We ran DFT-PBE on Ni2GeSi (Pmm2) and found that its cell volume per atom is 12.6 Å3/atom.
We ran PET-OMat-S (machine-learned potential) on ZnHgS2 (P6_3mc) and found that its cell volume per atom is 23.4 Å3/atom.